DFT results

1. cobalt beryllium boride (CoBe4B) in R3m, rhombohedral: r2SCAN net magnetization 0.00 μ_B/atom
2. cadmium arsenide (CdAs2) in C2221, orthorhombic: r2SCAN net magnetization 0.00 μ_B/atom
3. Co4Sn6Te3S3 in R-3, rhombohedral: r2SCAN net magnetization 0.00 μ_B/atom
4. NbO-type WN: r2SCAN net magnetization 0.00 μ_B/atom
5. HgAl2BiSbTe in Cm, monoclinic: r²SCANh net magnetization 0.00 μ_B/atom
6. Li2CuO3 in C2/m: r²SCAN+U (remark: the magnetic order is undecided) net magnetization 0.17 μ_B/atom
7. BaLaScZrO6 in C2/m, monoclinic: r2SCAN net magnetization 0.00 μ_B/atom
8. NiTeO3 in R-3: r²SCAN+U net magnetization 0.00 μ_B/atom
9. BaPbHf2(BO3)4 in R32: r2SCAN net magnetization 0.00 μ_B/atom
10. calcium magnesium silicide (Ca3Mg6Si5) in P4mm, tetragonal: r2SCAN net magnetization 0.00 μ_B/atom
11. La3Mg in P4/mmm: r2SCAN net magnetization 0.00 μ_B/atom
12. MnAlAsSe in Pmm2, orthorhombic: r2SCAN net magnetization 0.00 μ_B/atom
13. V2MnFe5 intermetallic in P4/mmm, tetragonal: r2SCAN net magnetization 1.33 μ_B/atom
14. calcium silver tantalum oxide (Ca2AgTaO6) in P21/m, monoclinic: r2SCAN net magnetization 0.00 μ_B/atom
15. strontium bismuth oxide (Sr2Bi2O5) in P21/m, monoclinic: r2SCAN net magnetization 0.00 μ_B/atom
16. beta-TaON in P21/c: r2SCAN net magnetization 0.00 μ_B/atom